Simulation summary

1. Sc-Mg-Zn compound Sc5MgZn3 (No. 193): r²SCAN nearest neighbours (Sc–Zn) 2.73 Å, nearest neighbours (Mg–Mg) 3.05 Å, nearest neighbours (Sc–Sc) 3.05 Å
2. cesium cerium chloride (Cs2CeCl6) (No. 164): r²SCAN+rVV10 nearest neighbours (Ce–Cl) 2.62 Å, nearest neighbours (Cs–Cl) 3.62 Å
3. NaTlPuF6 (P-31c): r²SCAN nearest neighbours (Pu–F) 2.16 Å, nearest neighbours (Na–F) 2.31 Å, nearest neighbours (Tl–F) 2.80 Å
4. Sr5Ca3Mn4Fe4O24 (Cm): r²SCAN+U nearest neighbours (Fe–O) 1.87 Å, nearest neighbours (Mn–O) 1.88 Å, nearest neighbours (Ca–O) 2.41 Å, nearest neighbours (Sr–O) 2.48 Å
5. Zr2RhAs (Amm2): r²SCAN nearest neighbours (Rh–As) 2.64 Å, nearest neighbours (Zr–Rh) 2.76 Å
6. palladium gold selenide (Pd8Au2Se) (No. 44): r²SCAN nearest neighbours (Pd–Se) 2.39 Å, nearest neighbours (Pd–Pd) 2.74 Å, nearest neighbours (Pd–Au) 2.80 Å
7. Sc-Zr-Fe compound ScZrFe2 (No. 225): r²SCAN nearest neighbours (Sc–Fe) 2.77 Å, nearest neighbours (Zr–Fe) 2.77 Å
8. scandium rhodium zinc boride (Sc2Rh5ZnB2) (No. 127): r²SCAN nearest neighbours (Rh–B) 2.17 Å, nearest neighbours (Rh–Zn) 2.60 Å, nearest neighbours (Sc–B) 2.60 Å
9. La-Ir-Au compound La6Ir3Au2 (No. 12): r²SCAN nearest neighbours (La–Ir) 2.83 Å, nearest neighbours (La–Au) 3.16 Å
10. Y-Mg-Ir compound Y9Mg4Ir (No. 194): r²SCAN nearest neighbours (Y–Ir) 2.80 Å, nearest neighbours (Mg–Mg) 3.04 Å, nearest neighbours (Y–Mg) 3.31 Å
11. Ti-Cr-In compound Ti4Cr2In5 (No. 10): r²SCAN nearest neighbours (Ti–Cr) 2.61 Å, nearest neighbours (Cr–In) 2.78 Å, nearest neighbours (Ti–In) 2.97 Å
12. yttrium rhodium boride (Y5Rh15B4) (No. 123): r²SCAN nearest neighbours (Rh–B) 2.01 Å, nearest neighbours (Rh–Rh) 2.76 Å, nearest neighbours (Y–Rh) 2.87 Å
13. rubidium sodium gallium phosphide (RbNa8Ga3P6) (No. 62): r²SCAN nearest neighbours (Ga–P) 2.24 Å, nearest neighbours (Na–P) 2.90 Å, nearest neighbours (Na–Ga) 3.16 Å, nearest neighbours (Rb–P) 3.48 Å
14. Y-Ti-Fe compound Y2Ti2Fe15 (No. 166): r²SCAN nearest neighbours (Fe–Fe) 2.47 Å, nearest neighbours (Ti–Ti) 2.58 Å, nearest neighbours (Y–Fe) 3.04 Å
15. Cs2BaOsO6 (Fm-3m): r²SCAN nearest neighbours (Os–O) 1.85 Å, nearest neighbours (Ba–O) 2.65 Å, nearest neighbours (Cs–O) 3.21 Å
16. vanadium chromium carbide (VCrC) (No. 18): r²SCAN nearest neighbours (Cr–C) 1.95 Å, nearest neighbours (V–C) 1.99 Å
17. Y-Pd-In compound Y3Pd4In4 (No. 71): r²SCAN nearest neighbours (Pd–In) 2.70 Å, nearest neighbours (Y–Pd) 3.04 Å
18. neptunium zirconium phosphide (Np3ZrP4) (No. 65): r²SCAN nearest neighbours (Zr–P) 2.72 Å, nearest neighbours (Np–P) 2.81 Å
19. iron cobalt indium nitride (Fe2CoInN) (No. 123): r²SCAN nearest neighbours (Fe–N) 1.93 Å, nearest neighbours (Co–N) 1.96 Å, nearest neighbours (Co–In) 2.72 Å
20. lithium thallium bismuth chloride (Li2TlBiCl6) (No. 148): r²SCAN+rVV10 nearest neighbours (Li–Cl) 2.53 Å, nearest neighbours (Bi–Cl) 2.71 Å, nearest neighbours (Tl–Cl) 3.18 Å
21. Fe3Zn (Cmmm): r²SCAN nearest neighbours (Fe–Fe) 2.48 Å, nearest neighbours (Zn–Zn) 2.50 Å
22. Y3Ir2Ga2 (Pbcm): r²SCAN nearest neighbours (Ir–Ga) 2.55 Å, nearest neighbours (Y–Ir) 2.89 Å
23. U2Cs5S4ICl8 (No. 71): r²SCAN+rVV10 nearest neighbours (S–S) 2.06 Å, nearest neighbours (U–Cl) 2.67 Å, nearest neighbours (Cs–Cl) 3.43 Å, nearest neighbours (Cs–I) 3.71 Å
24. silver vanadium oxide (AgV6O15) (No. 8): r²SCAN+U nearest neighbours (V–O) 1.56 Å, nearest neighbours (Ag–O) 2.42 Å
25. Zr6SiAs2 (No. 189): r²SCAN nearest neighbours (Zr–Si) 2.66 Å, nearest neighbours (Zr–As) 2.78 Å
26. Y-Co-Ni-Ga compound Y2CoNiGa4 (No. 38): r²SCAN nearest neighbours (Co–Ga) 2.45 Å, nearest neighbours (Ni–Ga) 2.46 Å, nearest neighbours (Y–Ni) 2.87 Å, nearest neighbours (Y–Co) 2.88 Å
27. Ag-Au-In compound Ag4Au3In2 (No. 12): r²SCAN nearest neighbours (Ag–Ag) 2.88 Å, nearest neighbours (Au–In) 2.89 Å
28. Ag4SbSe5 (I4/m): r²SCAN nearest neighbours (Ag–Se) 2.71 Å, nearest neighbours (Sb–Se) 2.76 Å
29. Ca2PmTaO6 (Pc): r²SCAN nearest neighbours (Ta–O) 1.98 Å, nearest neighbours (Ca–O) 2.25 Å, nearest neighbours (Pm–O) 2.31 Å
30. Sr9Ni7O21 (P1): r²SCAN+U nearest neighbours (Ni–O) 1.81 Å, nearest neighbours (Sr–O) 2.38 Å
31. strontium gallium phosphide (SrGa2P2) (No. 166): r²SCAN nearest neighbours (Ga–Ga) 2.43 Å, nearest neighbours (Ga–P) 2.45 Å, nearest neighbours (Sr–P) 3.05 Å
32. Mn-Zn compound MnZn2 (No. 139): r²SCAN nearest neighbours (Zn–Zn) 2.67 Å, nearest neighbours (Mn–Zn) 2.70 Å